Crystal & Space group & System & Theory & Remark & Result & measured \\
\hline
SiSn & Cm & - & r2SCAN & - & shortest Sn–neighbor distance in the first coordination shell 2.526 Å; longest Sn bond length in the first coordination shell 2.820 Å & - \\
MgZnMo2N4 & #164 & uniaxial strain ε = -2.4% along [0001] & HSE06 & - & theoretical VBM–CBM gap 1.19 eV & - \\
FePt2Ga & #139 & uniaxial strain ε = -2% along [001] & PBEsol & - & mean density of states in a window of roughly ±0.2 eV centred on E_F 0.868 states/eV per atom; avg. Fermi velocity v_F 2.806 10⁵ m/s; spin polarization near E_F -73.70 %; largest on-site spin moment 2.879 μB; magnetocrystalline anisotropy energy (MAE, easy axis positive) -0.638 meV atom⁻¹; magnetocrystalline anisotropy energy per unit volume (positive values favor an easy axis) -7.374 MJ/m³ & - \\
C8H4P2 & #14 & - & rVV10 & doubtful: it relaxed to a cell whose proportions differ from the given one's by over 8% & volume 13.9 Å^3/atom & - \\
TlPbIBr2 & Cmc21 & - & PBE0 & - & theoretical VBM–CBM gap 3.91 eV & - \\
C5N4 & #161 & - & rev-vdW-DF2 & - & volume 14.0 Å^3/atom & - \\
Ba3SrNi4O8 & Imm2 & +1% uniaxial strain along [001] & r2SCAN & - & energy relative to the unstrained structure 0.552 meV atom⁻¹; uniaxial stress σ (positive in tension) 1.268 GPa & - \\
Sr2Zn3Al & P-6m2 & +2% biaxial strain in the (11-20) plane, other dimensions held & PBEsol & - & mean density of states in a window of roughly ±0.2 eV centred on E_F 0.653 states/eV per atom; average in-plane normal stress (+ tensile, − compressive) 1.748 GPa & - \\
Fe2MnPd & #225 & - & SevenNet-l3i5 (machine-learned potential) & - & softest optical mode frequency at q = 0 (negative if unstable) -121.3 cm⁻¹ & - \\
La2AsBi & #166 & - & PBEsol & - & mean density of states in a window of roughly ±0.4 eV centred on E_F 0.240 states/eV per atom & - \\
Ag2HgGeSeTe3 & #39 & Cm ordering, 42% unlike pairs & PET-OMat-S (machine-learned potential) & - & formation energy per atom -0.14 eV/atom & - \\
In2Ga2P3As & #6 & +0.75% (001) biaxial strain & r2SCAN & - & unit-cell edge length a 7.058 Å; unit-cell parameter b 4.078 Å; unit cell dimension c 7.032 Å; crystal density 4.674 g/cm³; average distance from each atom to its closest neighbor 2.441 Å; shortest P–neighbor distance in the first coordination shell 2.372 Å & - \\
Mg2HfZrRh2Ga2 & #115 & - & r2SCAN & - & volume 17.0 Å^3/atom & - \\
YRh2InGe & #129 & - & SevenNet-0 (machine-learned potential) & - & bulk elastic modulus 124 GPa & - \\
L10 FeNi & #123 & under uniaxial strain of +2.4% in the [001] direction, other dimensions fixed & r2SCAN & - & net spin moment 1.72 μ_B/atom & unstrained Fe0.5Ni0.5 (alloy, Fm-3m): saturation moment per atom 1.56 μB (single crystal, 300 K, disordered, volume magnetization) \\
MnFe6Ga6 & #71 & - & TM & - & mean density of states in a window of roughly ±0.4 eV centred on E_F 0.436 states/eV per atom; spin polarization near E_F -25.75 %; largest on-site spin moment 3.713 μB & - \\
Pb7SSe4Te2 & #166 & - & WC & - & theoretical VBM–CBM gap 0.50 eV & - \\
FePd7 & Fm-3m & +2.25% biaxial strain in the (110) plane, other dimensions held & PBEsol & - & energy relative to the unstrained structure 18.93 meV atom⁻¹; average in-plane normal stress (+ tensile, − compressive) 8.942 GPa & - \\
TiIrCu4 & #216 & +2.4% (001) biaxial strain & PBEsol & - & volume 12.6 Å^3/atom & - \\
MoFe7 & #187 & - & r2SCAN & doubtful: it relaxed to a cell whose proportions differ from the given one's by over 8% & volume 12.5 Å^3/atom & - \\
AgSnGe2Te4 & #10 & uniaxial strain ε = +1.5% along [010] & WC & - & mean density of states in a window of roughly ±0.2 eV centred on E_F 0.464 states/eV per atom & - \\
zinc silicon phosphide (ZnSiP2) & #33 & - & r2SCAN & - & volume 18.9 Å^3/atom & - \\
Pb3GeSe4 & C2/m & - & r2SCAN+rVV10 & doubtful: the gap is so narrow that the bands may be inverted & effective mass of electrons 0.15 m_0 & - \\
AgCuAu2Sn2 & #71 & uniaxial strain ε = -1% along [100] & AM05 & doubtful: it relaxed to a cell whose proportions differ from the given one's by over 8% & volume 18.9 Å^3/atom & - \\